Janus monolayer Pb$_{2}$SeTe of SnS type with Pb–Se in the top sublayer and Pb–Te in the bottom sublayer, in a form with no polar shift, on its own relaxed lattice by r²SCAN+rVV10 (remark: not checked against measurements) => energy relative to the polar phase 8.29 meV per 4-atom cell
SnS-type PbGeSSe monolayer with Ge and Se on top and Pb and S on the bottom, in a form with the polar displacement along the diagonal, on its own relaxed lattice by GGA-PBEsol (remark: not checked against measurements) => energy relative to the polar phase 4.52 meV per 4-atom cell
an SnS-type monolayer of Sn2SSe (Sn and S above, Sn and Se below), in a form with the polar displacement along the diagonal, on its own relaxed lattice by r²SCAN (remark: not checked against measurements) => energy relative to the polar phase 43.85 meV per 4-atom cell
monolayer SnGeTe$_{2}$ in the SnS structure, Ge and Te on top, Sn and Te at the bottom, in a form with no polar shift, on its own relaxed lattice by LDA (remark: not checked against measurements) => energy relative to the polar phase 16.93 meV per 4-atom cell
an SnS-type monolayer of SiTe, in a form with no polar shift, on the polar form's lattice by HSE06 on r²SCAN+rVV10 geometries (remark: not checked against measurements) => energy relative to the polar phase 197.15 meV per 4-atom cell
monolayer PbSnSe$_{2}$ in the SnS structure, Sn and Se on top, Pb and Se at the bottom, in a form with the polar displacement turned along the zigzag axis, on the polar form's lattice by r²SCAN (remark: not checked against measurements) => energy relative to the polar phase 27.05 meV per 4-atom cell
two-dimensional SiS monolayer with the SnS-type lattice, in a form with the polar displacement turned along the zigzag axis, on the polar form's lattice by r²SCAN+rVV10 (remark: not checked against measurements; the gap closes away from the polar form, so it's sensitive to the k-mesh; the gap closes, so it's sensitive to the k-mesh) => energy relative to the polar phase 1455.40 meV per 4-atom cell
Janus monolayer Si$_{2}$STe of SnS type with Si–S in the top sublayer and Si–Te in the bottom sublayer, in a form with the cell's two metals shifted opposite ways, on the polar form's lattice by r²SCAN (remark: not checked against measurements; the gap closes away from the polar form, so it's sensitive to the k-mesh) => energy relative to the polar phase 326.17 meV per 4-atom cell
SnS-type PbSnSSe monolayer with Sn and S on top and Pb and Se on the bottom, in a form with no polar shift, on its own relaxed lattice by LDA (remark: not checked against measurements) => energy relative to the polar phase 22.67 meV per 4-atom cell
an SnS-type monolayer of Si2SSe (Si and S above, Si and Se below), in a form with no polar shift, on the polar form's lattice by r²SCAN+rVV10 (remark: not checked against measurements; the gap closes away from the polar form, so it's sensitive to the k-mesh; the gap closes, so it's sensitive to the k-mesh) => energy relative to the polar phase 1302.41 meV per 4-atom cell
an SnS-type monolayer of PbGeSe2 (Ge and Se above, Pb and Se below), in a form with no polar shift, on the polar form's lattice by LDA (remark: not checked against measurements) => energy relative to the polar phase 82.32 meV per 4-atom cell